tetragonal AgPb<sub>4</sub>O<sub>4</sub>Cl (space group P4/n, tetragonal)
functional: r²SCAN+rVV10
principal EFG component V<sub>zz</sub> at the Ag site: -1.74 ×10²¹ V/m²
asymmetry parameter η of the Ag EFG tensor: 0.00
principal EFG component V<sub>zz</sub> at the Pb site: -41.1 ×10²¹ V/m²
asymmetry parameter η of the Pb EFG tensor: 0.57
principal EFG component V<sub>zz</sub> at the O site: -3.35 ×10²¹ V/m²
asymmetry parameter η of the O EFG tensor: 0.16